First-principles data

CuGa3P2Te2 [P-4m2]
functional: PBEsol
lowest ω<sub>opt</sub>(Γ) (< 0 if imaginary): 45.75 cm^-1

rock-salt ScS [Fm-3m], +2.4% uniaxial strain along [110]
functional: PET-OMat-S (machine-learned potential)
lowest ω<sub>opt</sub>(Γ) (< 0 if imaginary): 296.8 cm^-1

L12 Ni<sub>3</sub>Pd
functional: r2SCAN
lowest ω<sub>opt</sub>(Γ) (< 0 if imaginary): 163.5 cm^-1

CdSnSiO5 [C2/c], at 4 GPa
functional: MACE-MPA-0 (machine-learned potential)
lowest ω<sub>opt</sub>(Γ) (< 0 if imaginary): 28.06 cm^-1

AlI<sub>4</sub>Li [I-4]
functional: PET-OMAD-S+D3(BJ) (machine-learned potential)
lowest ω<sub>opt</sub>(Γ) (< 0 if imaginary): 39.10 cm^-1

Al<sub>6</sub>As<sub>5</sub>Sb [C222]
functional: PET-OMAD-S+D3(BJ) (machine-learned potential)
lowest ω<sub>opt</sub>(Γ) (< 0 if imaginary): 70.11 cm^-1
directionally averaged lattice thermal conductivity κ<sub>L</sub> at 300 K: 34.03 W/m·K
direction-averaged lattice contribution to the thermal conductivity at 300 K with every element isotopically pure: 34.33 W/m·K

F<sub>4</sub>LiY [P4/mmm]
functional: PET-MAD-S 1.6 (machine-learned potential)
lowest ω<sub>opt</sub>(Γ) (< 0 if imaginary): -36.97 cm^-1

TiCu2Al [Fm-3m], +2% biaxial strain in the (110) plane, other dimensions held
functional: EAM (force field)
lowest ω<sub>opt</sub>(Γ) (< 0 if imaginary): 135.7 cm^-1

ordered In<sub>0.25</sub>Ga<sub>0.75</sub>P<sub>0.25</sub>Sb<sub>0.75</sub> [Cm]
functional: r2SCAN
lowest ω<sub>opt</sub>(Γ) (< 0 if imaginary): -42.13 cm^-1

As<sub>2</sub>Cu<sub>2</sub>EuSr [P-3m1], using the SrCaCu<sub>2</sub>As<sub>2</sub> cell parameters
functional: r2SCAN
lowest ω<sub>opt</sub>(Γ) (< 0 if imaginary): 89.46 cm^-1

AlAs<sub>3</sub>In<sub>2</sub> [P3m1]
functional: PBEsol
lowest ω<sub>opt</sub>(Γ) (< 0 if imaginary): 38.59 cm^-1
directionally averaged lattice thermal conductivity κ<sub>L</sub> at 300 K: 16.32 W/m·K
κ<sub>lat</sub> ⊥ c at 300 K: 17.82 W/m·K
lattice thermal conductivity parallel to c (300 K): 13.31 W/m·K
direction-averaged lattice contribution to the thermal conductivity at 300 K with every element isotopically pure: 16.33 W/m·K

InMg<sub>2</sub>Y<sub>3</sub> [P4/mmm]
functional: PET-OMAD-S (machine-learned potential)
lowest ω<sub>opt</sub>(Γ) (< 0 if imaginary): 79.11 cm^-1

ordered In<sub>0.6</sub>Al<sub>0.4</sub>P<sub>0.6</sub>Sb<sub>0.4</sub> [R3m]
functional: r2SCAN
lowest ω<sub>opt</sub>(Γ) (< 0 if imaginary): 30.76 cm^-1

TaIrSi [F-43m]
functional: PET-OMat-S (machine-learned potential)
lowest ω<sub>opt</sub>(Γ) (< 0 if imaginary): 193.6 cm^-1
directionally averaged lattice thermal conductivity κ<sub>L</sub> at 300 K: 35.24 W/m·K
direction-averaged lattice contribution to the thermal conductivity at 300 K with every element isotopically pure: 35.73 W/m·K

BaLiSb [P6<sub>3</sub>/mmc]
functional: PET-OMat-S (machine-learned potential)
lowest ω<sub>opt</sub>(Γ) (< 0 if imaginary): 59.81 cm^-1

BiO<sub>6</sub>ScSr<sub>2</sub> [R-3]
functional: r2SCAN
lowest ω<sub>opt</sub>(Γ) (< 0 if imaginary): -34.01 cm^-1
mean electronic dielectric constant ε<sub>∞</sub>: 4.389
polarization-averaged long-wavelength refractive index: 2.095
birefringence (n<sub>e</sub> − n<sub>o</sub>): -0.023